Calculations on Sc2SiTe5Y3 (C2/m, #12) (-0.8% (010) biaxial strain) with r2SCAN+D3(BJ) yield a density of states within about 0.4 eV of the Fermi level of 0.283 states/eV per atom, an energy relative to the unstrained cell of 1.665 meV/atom and a mean in-plane stress, positive in tension of -1.198 GPa. Calculations on Co2MnPb (Fm-3m, #225) (under uniaxial strain of +1.5% in the [001] direction) with PBEsol+SOC yield a magnetic moment of 1.27 μB/atom.